Q: What does r²SCAN+rVV10 give for orthorhombic Y<sub>2</sub>Ir<sub>2</sub>C (space group Pmmm, no. 47)?
A: The formation energy is -0.60 eV/atom.